| Crystal | Space group | System | Functional | Remark | Highest phonon wavenumber at q = 0 (without LO–TO splitting) [cm^-1] |
|---|---|---|---|---|---|
| Sr3In2O5Se | P4/mmm | - | HSE12s | without LO-TO splitting | 728 |
| LaFeNiSi2 | I-4m2 | - | MACE-MPA-0 (machine-learned potential) | without LO-TO splitting | 327 |
| BaTiAs2 | #194 | - | HISS | without LO-TO splitting | 285 |
| ZnIn2GeO6 | #148 | - | PET-OMat-S+D3(BJ) (machine-learned potential) | without LO-TO splitting | 653 |
| Ta3Nb2Au | #123 | - | SevenNet-l3i5 (machine-learned potential) | doubtful: it relaxed to a cell whose proportions differ from the given one's by over 8%; without LO-TO splitting | 189 |
| Mg3SSe2 | #71 | -1% isotropic strain within the (001) plane | DFT-PBEsol | without LO-TO splitting | 264 |
| CsAgMgTe2 | #119 | - | DFT-r2SCAN | without LO-TO splitting | 248 |
| Na3BiS4 | #121 | lattice fixed to that of Ag3BiS4 | DFT-PBEsol | without LO-TO splitting | 368 |